Simulation summary

We ran BLYP on Ni substituting for Cr (Ni(Cr)) in Cr₂Rh (space group Fd-3m, cubic) (1 in every 16 substituted) and found that its density of states within about 0.4 eV of the Fermi level is 0.961 states/eV per atom.
We ran MACE-MPA-0 (machine-learned potential) on Al₃Ca₂Ge₂PdSr (space group Amm2, orthorhombic) and found that its transverse speed of sound in a polycrystal is 2.839 km/s and its elastic Debye temperature is 335.9 K.
When a (110) film of W2PtPd3 (about 9 Å thick (on the ordered crystal's own axes)) is calculated with OFR2, the work function is 5.1 eV.
When a neutral vacancy on the Sb sublattice (V(Sb)) in AsSb₂Sn₃ (space group I4/mmm, tetragonal) (simulation box of 30 atoms) is calculated with DFT-PBEsol, the density of states within about 0.4 eV of the Fermi level is 0.492 states/eV per atom.
We ran PBEsol+D3 on B1 CaSe and found that its volume is 25 Å³/atom.
When a (100)-oriented Ba₂Bi₂Cd surface (space group Cmc2₁, orthorhombic) (film thickness 5.0 Å) is calculated with DFT-r2SCAN, the surface energy is 0.5 J/m2.
When Ni substituting for Al (Ni(Al)) in monoclinic AlNbO₄ (1 in every 6 substituted) is calculated with DFT-HSE06 (remark: doubtful), the calculated widest gap near the Fermi level is 2.799 eV.
When AgMg₆Pt₂ (space group P-3m1, trigonal) is calculated with DFT-HSE06, the density of states within about 0.2 eV of the Fermi level is 0.305 states/eV per atom.
When a neutral Ga vacancy (5-fold site) in Sr3Zn8Ga3 (space group P-1) (28-atom cell, from the pure elements) is calculated with r²SCAN+D4, the formation energy is 1.2 eV.
We ran DFT-r2SCAN on B₂MoNi (space group P2₁/m, monoclinic) and found that its density of states within about 0.2 eV of the Fermi level is 0.246 states/eV per atom.
We ran DFT-HSE06 on a (101) film of TaAu (about 8 Å thick ({221} on the underlying cubic axes), with Hg for the outermost Au) and found that its density of states within about 0.2 eV of the Fermi level is 0.481 states/eV per atom.
We ran DFT (LDA) on a (100)-oriented MgS₂TeZn₂ surface (space group Imm2, orthorhombic) (film thickness 6.0 Å) and found that its electron affinity is 3.6 eV.
When Li4SrBi2 (space group R-3m) is calculated with PET-MAD-S 1.6 (machine-learned potential), the volume is 25 Å³/atom.
When a (110)-oriented NbSc₂Zn surface (space group P4/mmm, tetragonal) (film thickness 6.5 Å) is calculated with BLYP, the work function is 2.5 eV.
We ran optPBE-vdW on ScAg3As2O7N (space group Cm) (far pair) (remark: doubtful) and found that its calculated widest gap near the Fermi level is 0.460 eV.
When the (100) surface of TiSiSb (space group P4/nmm) (9.0 Å film) is calculated with SOGGA (remark: doubtful: the k-mesh, or the interpolation on it, may be too coarse), the density of states within about 0.2 eV of the Fermi level is 0.733 states/eV per atom.